Computed values

a single Cu adatom at a B step (with a triangular microfacet) of Os(0001) / r2SCAN+rVV10 / minimum Os distance at the step's foot 2.47 Å / Bader charge at the foot of the step 0.13 e / absolute Hirshfeld spin moment at the foot of the step 0.00 μB